formula; space group; case; theory; remark; result
cubic barium difluoride; Fm-3m; fluorite, sheared on the (001) plane in the [110] direction, all other stresses relaxed to zero; HSE06 on r²SCAN geometries; "past the first instability in r2SCAN; on a coarse k-mesh that may miss the band edges"; band gap (at r2SCAN's highest stress) 8.46 eV
tetragonal titanium(IV) oxide; P4_2/mnm; cleavage along the (001) plane, rutile form, two Ti–O-terminated surfaces, layer spacing at the cut 1.48 Å before cleavage; r²SCAN; on a k-mesh that may miss the band edges; "calculated band gap (at a rigid opening of 1.05 Å) 2.08 eV; calculated band gap (at a rigid opening of 1.4 Å) 1.94 eV; calculated band gap (at a rigid opening of 1.9 Å) 1.82 eV; calculated band gap (at a rigid opening of 2.6 Å) 1.74 eV; calculated band gap (at a rigid opening of 3.6 Å) 1.70 eV"
hexagonal cadmium(II) selenide; P6_3mc; cleavage along the (10-10) plane, wurtzite phase, interplanar distance 2.50 Å at the cut, each surface terminated by Cd and Se; r²SCAN; on a k-mesh that may miss the band edges; "calculated band gap (at a rigid opening of 0.15 Å) 1.06 eV; calculated band gap (at a rigid opening of 0.3 Å) 1.04 eV; calculated band gap (at a rigid opening of 0.45 Å) 1.01 eV; calculated band gap (at a rigid opening of 0.51 Å) 0.99 eV; calculated band gap (at a rigid opening of 0.6 Å) 0.97 eV; calculated band gap (at a rigid opening of 0.8 Å) 0.93 eV"
cubic elemental silicon; Fd-3m; cleavage along the (310) plane, one atomic layer split between the two cleavage faces; r²SCAN; "this cut was chosen for its relaxed work, and a flat one may break fewer bonds; on a k-mesh that may miss the band edges"; "calculated band gap (at a rigid opening of 1.05 Å) 0.00 eV; calculated band gap (at a rigid opening of 1.4 Å) 0.00 eV; calculated band gap (at a rigid opening of 1.9 Å) 0.00 eV; calculated band gap (at a rigid opening of 2.6 Å) 0.00 eV; calculated band gap (at a rigid opening of 3.6 Å) 0.00 eV"